formula	theory	remark	result
Li2S(111) [Fm-3m] on top of GaP(111)B [F-43m], lattice match 2	r²SCAN+rVV10 with HSE06 band edges	-	valence offset (film less substrate) -2.07 eV; conduction offset (film less substrate) 0.0393 eV
AlInAs2(001) [P-4m2] [zincblende (100)]/PrOBr(001) [P4/nmm] junction	r²SCAN+rVV10	-	work of separation 0.417 J/m²; shortest distance across 3.07 Å; interface dipole 0.197 eV
TlF3(010) [Pnma] on top of MoTe2(0001) [P63/mmc]	r²SCAN+rVV10 with HSE06 band edges	-	valence offset (film less substrate) -3.23 eV; conduction offset (film less substrate) -1.20 eV
Ag(110) [Fm-3m] on LaLuO3(100) [Pnma]	r²SCAN+rVV10 with HSE06 band edges	this method failed a lab check: a barrier's change between two metals on one substrate	electron barrier 3.43 eV; hole barrier 3.12 eV
C2/m Ga2O3(100) on P-4m2 AlInP2(100) [zincblende (110)]	r²SCAN+rVV10 with HSE06 band edges	-	valence offset (film less substrate) -2.87 eV; conduction offset (film less substrate) -0.889 eV
YMg(100) [Pm-3m]/GaN(11-20) [P63mc] junction	r²SCAN+rVV10	this method failed a lab check: work of separation	work of separation 3.49 J/m²
AlN(11-20) [P63mc]/CuInSe2(101) [I-42d] junction	r²SCAN+rVV10	-	work of separation 0.742 J/m²; shortest distance across 2.21 Å; interface dipole -0.410 eV
Er2O2Se(0001) [P-3m1]/PbSe(111) [Fm-3m] junction	r²SCAN+rVV10	-	work of separation 0.292 J/m²; shortest distance across 2.85 Å; interface dipole -0.00913 eV